{"formula": "ZrTi2PdO", "sg": "I4/mcm", "case": "Cl_{O} defect, substituted fraction x = 1/6", "xc": "MACE-MPA-0 (machine-learned potential)", "substitutional energy [eV]": 5.34}